compound, symmetry, system, functional, remark, result, measured
rhombohedral Na2SrPbBr6, No. 146, -, r²SCAN, -, electron effective mass 1.17 m_e, -
WPtS2Se2, C2/m, -, r2SCAN+rVV10, -, density 8.065 g/cm³; mean distance to the nearest neighbour 2.441 Å; lattice constant a 12.58 Å; lattice constant b 3.485 Å; lattice constant c 6.309 Å; β of the conventional cell 116.5 °, -
hexagonal V, No. 191, -, GGA-PBEsol, without LO-TO splitting, highest zone-center phonon 268 cm-1, -
trigonal InAlPAs, No. 156, -4.5% uniaxial strain along [1-100], N12, -, "energy relative to the unstrained cell 15.57 meV/atom; uniaxial stress, positive in tension -4.563 GPa", -
stannite Cu2MnSnSe4, No. 121, +1% biaxial strain in the (001) plane, r²SCAN, -, lattice constant a 5.821 Å; lattice constant c 11.26 Å; density 5.367 g/cm³; mean distance to the nearest neighbour 2.459 Å; shortest distance from Cu to its first shell of neighbours 2.423 Å; longest distance from Cu to its first shell of neighbours 2.423 Å, "unstrained Cu2MnSnSe4 (tetragonal, I-42m): a = 5.762 Å, density 5.43 g/cm³ (X-ray density)"
A-type La2O3, -, "+3% uniaxial strain along [11-20], other dimensions held", r²SCAN, -, "energy relative to the unstrained cell 9.263 meV/atom; uniaxial stress, positive in tension 5.827 GPa", -
tetragonal La2AsS, No. 123, -, r2SCAN+D3(BJ), -, volume 27.3 Å³/atom, -
rhombohedral KCO3, No. 167, -, GGA-PBEsol, -, lowest optical phonon at the zone centre (negative if imaginary) 55.48 cm⁻¹; reflectance at 589 nm 24.36 %; refractive index at 589 nm 0.404; extinction coefficient at 589 nm 0.407; refractive index at 193 nm 1.660; extinction coefficient at 193 nm 0.011, "KCO3 (P21/c): refractive index 1.436 (single crystal, middle principal value, immersion)"
Mg4HfGe3O12, P-1, -, evGW0@r2SCAN, -, theoretical band gap 5.95 eV, -
tetragonal Pb4MgS3Se2, No. 107, -, GGA-PBEsol, -, hole mass (harmonic mean over directions) 0.234 m_e, -
ZnHgAl, P4/nmm, -, r2SCAN+D3(BJ), doubtful, density of states within about 0.4 eV of the Fermi level 0.279 states/eV per atom, -
rhombohedral Cs2AuCl, No. 166, -, r²SCAN, -, electron effective mass 0.47 m_e, -
orthorhombic Ca3YLu2Co6, No. 65, -, BEEF-vdW, -, density of states within about 0.4 eV of the Fermi level 1.229 states/eV per atom, -
tetragonal CaPtLi2, No. 123, on the lattice of CaPtAu2, BLYP, -, lowest optical phonon at the zone centre (negative if imaginary) -145.6 cm⁻¹, -
AlInSbBi, Pmm2, -, LDA, -, volume 32.6 Å³/atom, -
Hf2SnSSe5, Cm, +1% uniaxial strain along [010], HSE06+D3(BJ), -, theoretical band gap 0.40 eV, -